LAK predicts that WCoB (Pnma, #62) (structure optimized with r2SCAN, axes chosen so that c > a > b) has a G/A (ballistic) across (111) of 0.219 ×10¹⁵ S/m².
LDA gives a bilayer of α-In2Se3-type Ga2Se3 (fourfold side down) on α-In2Se3-type Ga2Se3 (fourfold side up) sliding from AcBbA BcCaB to AcBbA CaAbC stacking (site order: bottom to top, uppercase = anion) (remark: not checked against measurements) an E_DW (shear wall, FK model) of 0.686 eV/nm, a FK-model line energy of a tensile stacking boundary of 1.249 eV/nm and a tensile domain wall width (Frenkel-Kontorova model) of 7.33 nm.
LAK on r2SCAN geometries predicts that an O atom (neighbours Zn at 1.88 Å (which has 3 O), Zn at 1.95 Å (4 O), In at 2.17 Å (6 O); H at 2.28 Å; 2.28 Å from the defect) with the most spin in its sphere at interstitial H (charge 0; as H on metal; nearest metals Zn at 1.7 Å, Zn at 2.0 Å, Ga at 2.6 Å, Ga at 3.3 Å and In at 3.3 Å) in amorphous InGaZnO_x (In/Ga/Zn molar ratio 1/1/2) (remark: a learned potential made the glass; the structure isn't a minimum in HSE06; this form is never the stable one in HSE06) has a s-projected atomic spin population (PAW sphere) of 0.006 electrons and a p-electron spin moment of the atom within its PAW sphere of 0.278 electrons.
rev-vdW-DF2 predicts that V_Mo with a neighbouring H adatom in free-standing 1L 2H-MoTe2 (remark: the same atoms are lower as another defect; not checked against measurements) has a binding energy of the complex (energy cost of separating the pair) for neutral pair from neutral constituents of 1.56 eV.
harmonic transition-state theory on r2SCAN+rVV10//rev-vdW-DF2 predicts that AlH(CH3)(ads) → AlH(ads) + CH3(ads) on mixed-terminated (Al/Rh) RhAl(110) (remark: the same calculation in rev-vdW-DF2 missed its lab check on barriers; the barrier may be far too high, as the path may not begin at the reactant's lowest pose) has a log10 of the backward rate constant in site⁻¹ s⁻¹ at 300 °C and unit coverages of 7.9.
RPBE//rev-vdW-DF2 predicts that the reaction iPr-amd* + CH3CH2OH* → HiPr-amd* + CH3CH2O* on Cu(111) (HiPr-amd: N,N'-diisopropylacetamidine, iPr-amd: N,N'-diisopropylacetamidinate) has an E_act vs. separately adsorbed reactants of 0.57 eV.
r²SCAN gives rhenium at a substitutional site in diamond (C) (most stable configuration of each charge state) a relaxation volume in charge state -1 with the Fermi level at the valence band maximum of 15.0 Å^3, a relaxation volume in charge state -1 with the Fermi level at the conduction band minimum of 14.2 Å^3, a ∂E^f/∂ε_biax, (001) plane, tensile ε > 0, q = -1, E_F = VBM of -752 meV/% and a slope of defect formation energy vs. tensile strain, uniaxial stress along [110], charge -1, Fermi level at the valence band edge of -371 meV/%.
transition-state theory with Eckart tunneling on PW6B95-D3(BJ)//ωB97X-D3(BJ) predicts that the gas-phase formation of RuHCl(CO)3 and AlH2Cl from RuCl2(CO)3 and AlH3 via ligand exchange (remark: not checked against measurements; in ωB97M-V at 300 °C it's limited by collisions, so only an upper bound; overstated, as the saddle lies below the reactants; the pair may be trapped as a complex) has a log10 k_HPL at 100 °C (k in cm³/molecule/s) of -9.4, a log10 k_HPL at 200 °C (k in cm³/molecule/s) of -9.3, a log10 k_HPL at 300 °C (k in cm³/molecule/s) of -9.3 and a log10 k_HPL at 400 °C (k in cm³/molecule/s) of -9.2.